Simulation summary

As1 Ba1 K1 in P6_3/mmc by PBEsol's bands and phonons, by Fröhlich's formula → Fröhlich α (greater of the electron and hole values) 1.2